Br9 Ca1 Cs3 Hg2 in No. 164 by r2SCAN+rVV10 => unsigned quadrupole coupling constant (QCC) of Hg 1.46 MHz, highest NQR transition frequency for Hg 0.730 MHz
SnN2S2 in C2/m by r2SCAN+SOC => intrinsic Seebeck coefficient at 900 K -430 uV/K
Cr1 Ti4 Zn3 in No. 123 by r2SCAN+SOC => orbital moment of Cr for c-axis magnetisation -0.008 μB, Cr orbital magnetic moment (spin quantization axis along a) -0.007 μB
Fe1 K1 O7 P2 in No. 14 by r2SCAN+SOC => orbital moment of Fe with magnetisation in the [1 0 0.48] direction 0.013 μB, Fe orbital magnetic moment (spin quantization axis along [1 0 −3]) 0.013 μB
P3121 IrGe4(0001)/Fd-3m ZnRh2O4(111) interface by r2SCAN+rVV10 => interfacial dipole energy 0.46 eV
Cr1 Mg2 O4 in No. 15 by r2SCAN+SOC => anisotropy constant K 0.20 MJ/m³
Sr6PtP2N in P21/c by r2SCAN+rVV10 => average volume per atom 28.6 Å³ per atom
Ba1 Se4 Sm2 in No. 62 by r2SCAN+rVV10 and r2SCAN => hole polaron effective mass 1.3 m₀
As2 Ba6 Pt1 in No. 12 by r2SCAN+rVV10 => (ρλ)_max (worst transport axis) 245 ×10⁻¹⁶ Ω m²
CaAuGa3 in I4mm by DFT (r2SCAN) => zz component of the Au electric-field-gradient tensor in its principal axis system -17.6 ×10²¹ V/m², Au quadrupolar asymmetry parameter ηQ 0.00
P2O5 in Fdd2, at 600 K by DFT (r2SCAN) => median group velocity of heat-carrying phonons along the direction of lowest thermal conductivity 1.9 km/s
Ge1 Ni3 V2 in No. 194 by r2SCAN+SOC => anisotropy constant K -0.19 MJ/m³, magnetocrystalline anisotropy energy -0.044 meV per magnetic atom
Zr6Co5Ir in Cmmm by r2SCAN+SOC => orbital magnetic moment of iridium with spins along the b axis 0.033 μB, Ir orbital magnetic moment (spin quantization axis along a) 0.033 μB
Mg(OH)F in Pnma, at 300 K by DFT (r2SCAN) => median free path of the heat carriers 17 nm
zinc-blende Ge0.5Si0.5, boron substitutional on germanium (BGe) by hybrid DFT (HSE06) => (0/-) defect level below the bottom of the conduction band 1.07 eV
Mn1 O6 Rh1 Sb1 in No. 15, antimony-121 Mössbauer spectra by DFT (r2SCAN) => δIS (Sb, rel. to InSb) 6.73 mm/s, nuclear quadrupole coupling constant of antimony -2.43 mm/s, zz component of the Sb electric-field-gradient tensor in its principal axis system 5.54 ×10²¹ V/m², Sb quadrupolar asymmetry parameter ηQ 0.36
C3 Sc4 in No. 220, aluminum substitutional on carbon (AlC) by DD-RSH-CAM => (0/-) defect level above the top of the valence band 0.05 eV, (0/-) defect level below the bottom of the conduction band 0.81 eV
Cu2CdSiSe4 in Pmn21, Cr on Cu's site by DD-RSH-CAM => (+/0) defect level above the top of the valence band 1.42 eV, (+/0) defect level below the bottom of the conduction band 0.71 eV
CdZnSe2 in P-4m2, interstitial Cd, in the growth that favours it most by r2SCAN+rVV10 with HSE06 band edges (remark: further charges may be stable) => defect formation energy at mid-gap 0.98 eV
Pd2 Pt8 Ta1 in No. 12 by DFT (r2SCAN) => Pd quadrupolar asymmetry parameter ηQ 0.31
B2 Co5 Nb3 in No. 127 by r2SCAN+SOC => orbital moment of B for c-axis magnetisation 0.001 μB, B orbital magnetic moment (spin quantization axis along a) -0.003 μB
ZrMoNiB metallic glass (atomic ratio Zr:Mo:Ni:B = 50:28:12:10) by DFT (r2SCAN) (remark: a learned potential made the glass; the density missed its lab check) => elastic modulus (E) 81.660 GPa, mean coordination by solid-angle shells 12.117, mean bond length by solid-angle shells 2.946 Å
monolayer W0.5Mo0.5Te2 stacked on monolayer BiTeI by r2SCAN+rVV10 (remark: unreliable, as it has next to no gap) => interface dipole potential step -0.031 eV
Ir1 Pd1 Zr2 in No. 11, iridium-193 Mössbauer spectra by DFT (r2SCAN) => Mössbauer quadrupole splitting of iridium 3.69 mm/s, zz component of the Ir electric-field-gradient tensor in its principal axis system 23.7 ×10²¹ V/m², Ir quadrupolar asymmetry parameter ηQ 0.28